Zr2O [P42/mnm] was studied in r²SCAN, where its volume equals 16.0 Å³/atom. intermetallic Pt3Pd(0001) [P63/mmc] (7.0 Å slab) was studied in HSE06, where its density of states within about 0.2 eV of the Fermi level equals 0.950 states/eV per atom. Within HSE06, a C-on-B substitution in Pt3B (platinum boride) [P6322] (1-in-6 replacement) (remark: doubtful: it includes the strain energy of another functional's geometry) is found to have a substitution energy of 2.38 eV. Within PBEsol, intermetallic Mg2FeCo3 [R-3m] is found to have a density of states within about 0.4 eV of the Fermi level of 1.087 states/eV per atom, a spin polarisation near the Fermi level of -41.55 % and a largest spin moment on one atom of 2.202 μB. A Hg-on-In substitution in intermetallic Ca2Au3InAl4 [P-4m2] (1-in-4 replacement) was studied in r²SCAN+SOC, where its density of states within about 0.4 eV of the Fermi level equals 0.387 states/eV per atom. A (0 1 0)-oriented surface of CsC (cesium carbide) [Pnma] (7.4 Å slab) was studied in HSE06 (remark: doubtful: the cells may differ in a second way, such as a distortion that only some of them made, so their differences needn't come from the stated change), where its theoretical smallest direct gap equals 2.791 eV. intermetallic Ta2AuAl(1 1 0) [P4mm] (8.0 Å slab) was studied in MACE-MPA-0 (machine-learned potential), where its surface energy equals 1.79 J/m2. A (1 1 0)-oriented surface of SrMnZrN3 (strontium manganese zirconium nitride) [P21/m] (9.0 Å slab) was studied in r²SCAN (remark: doubtful), where its surface energy equals 1.08 J/m2. Within PBEsol, FeSbTe(0 0 1) [P21/c] (17.6 Å slab) is found to have a largest spin moment on one atom of 1.320 μB. Within PBEsol, a (110) film of CaMgYZn (about 10 Å thick) is found to have a work function of 3.21 eV. intermetallic Hf6PdGa2(10-10) [P-62m] (6.7 Å slab) was studied in r²SCAN, where its work function equals 4.11 eV. Within r²SCAN, a neutral vacancy on the Ti sublattice in intermetallic HfTiMoNi [P4mm] (32-atom simulation cell) is found to have a density of states within about 0.4 eV of the Fermi level of 0.850 states/eV per atom. Within r²SCAN, KAu2PSe4 [I222] is found to have a volume of 28.5 Å³/atom. Within r²SCAN+rVV10, an I-on-S substitution (site 3 of 3) in Hf2PtS6 (hafnium platinum sulfide) [P-3m1] (1-in-24 replacement) (remark: doubtful) is found to have a net spin moment of the cell of 0.128 μB and a largest spin moment on one atom of 0.023 μB. Cr2GaC MAX phase was studied in HSE06, where its density of states within about 0.4 eV of the Fermi level equals 0.347 states/eV per atom. Within HSE06, the (001) surface of ZnO2 [Pa-3] (7.3 Å film) is found to have a mean distance to the nearest neighbour of 1.665 Å, a distance between the film's outermost nuclei of 5.739 Å and a shortest distance between two atoms of 1.457 Å. ZnCrAlS4 (zinc chromium aluminum sulfide) [Imma] was studied in TASK, where its largest spin moment on one atom equals 3.015 μB. Within r²SCAN, a neutral Cs vacancy in CsNi2F6 [I41/amd] (36-atom cell) is found to have a mean outward shift of the defect site's first shell of neighbours of 0.039 Å and a largest shift of a host atom of 0.189 Å. The (101) surface of Sc2RuZn2 [I4/mmm] (9.4 Å film) was studied in PBEsol, where its work function equals 3.20 eV. Within HSE06, CaLa2RhS2O4 [P-1] (remark: doubtful) is found to have a theoretical band gap of 1.03 eV. A sheet of AsSBr [P21/m] (2 layers) was studied in rVV10, where its electron affinity equals 5.09 eV. Within LDA, Ba2S (barium sulfide) [P4/nmm] is found to have a density of states within about 0.4 eV of the Fermi level of 0.650 states/eV per atom. Within r²SCAN, a P-on-O substitution in ScOF [Pnma] (1-in-16 replacement) is found to have a net spin moment of the cell of 1 μB and a largest spin moment on one atom of 0.491 μB. A (1 0 1)-oriented surface of LaCo2As2 (lanthanum cobalt arsenide) [I4/mmm] (7.5 Å slab) was studied in optB86b-vdW, where its theoretical band gap equals 0.00 eV. Within HSE06, a (11-20)-oriented surface of Ca3N2 (calcium nitride) [P-3m1] (7.7 Å slab) is found to have a mean distance to the nearest neighbour of 2.297 Å, a distance between the film's outermost nuclei of 6.027 Å and a shortest distance between two atoms of 2.280 Å. Within r²SCAN, Fe7Co [R-3m] is found to have a lattice constant a of 4.035 Å and a lattice constant c of 19.75 Å. A neutral vacancy on the S sublattice (site 2 of 5) in ordered HfS1.25Se0.5Te0.25 [Cm] (24-atom simulation cell) was studied in OFR2, where its density of states within about 0.4 eV of the Fermi level equals 0.312 states/eV per atom. Within MS1, a Cd-on-Mg substitution in intermetallic MgIn7 [Fm-3m] (1-in-4 replacement) (remark: doubtful) is found to have a density of states within about 0.4 eV of the Fermi level of 0.498 states/eV per atom. Within BEEF-vdW, Zn substituting for Ni in Ca4Ni [R-3m] (1 in 7) (remark: doubtful: it includes the strain energy of another functional's geometry) is found to have a substitution energy of 0.16 eV. Within r²SCAN+rVV10, a sheet of Tl2HfSe3 [P21/m] (2 layers) is found to have a mean electron effective mass of 0.52 m_e. The (110) surface of Ga2SiSe [I-42d] (10.0 Å film) was studied in HSE06, where its surface energy equals 0.68 J/m2. TeO2 [Ima2] was studied in HSE06, where its theoretical widest gap near the Fermi level equals 3.693 eV and its theoretical gap between filled and empty levels equals 3.693 eV. Measurements on TeO2 (α, P41212) find an optical gap of 3.75 eV.